* interface model of orthorhombic Hf0.5Zr0.5O2(100) on a-SiO2, O vacancy (charge -2; 5.9 Å into the orthorhombic Hf0.5Zr0.5O2 from the interface; nearest its centre are Zr at 1.8 Å, Zr at 2.0 Å and Hf at 2.1 Å) in a stack: PBEsol on HSE06 geometries (remark: atoms' shifts narrowly missed their lab check; one small model of the interface; the alloy is an ordered stand-in) initial-state Zr 3d binding energy shift due to the defect, for a single atom 1.8 Å from the defect centre -0.67 eV, initial-state Zr 3d binding energy shift due to the defect, for a single atom 2.0 Å from the defect centre -1.09 eV, initial-state Hf 4f binding energy shift due to the defect, for a single atom 2.1 Å from the defect centre -0.38 eV, initial-state O 1s binding energy shift due to the defect, for a single atom 2.4 Å from the defect centre -0.11 eV, initial-state O 1s binding energy shift due to the defect, for a single atom 2.6 Å from the defect centre 0.02 eV, initial-state O 1s binding energy shift due to the defect, for a single atom 2.7 Å from the defect centre -0.13 eV